1. amorphous InGaZnO4, O atom (bonded to 1 In, 1 Ga and 2 Zn; 2.92 Å from the defect) at an O vacancy holding one H (charge +1; as H on metal; the missing O was bonded to 2 Ga and 2 Zn; nearest metals Zn at 1.7 Å, Ga at 1.7 Å, Ga at 2.3 Å, Zn at 2.6 Å and Zn at 3.6 Å): r²SCAN (remark: not checked against measurements; a learned potential made the glass; without the cell's charged background, about 0.2 eV higher per unit of positive charge; with the core hole its sign may differ) initial-state O 1s binding energy relative to the average for oxygen in the defect-free film 0.10 eV, defect-induced initial-state shift in the O 1s binding energy of the same atom -0.03 eV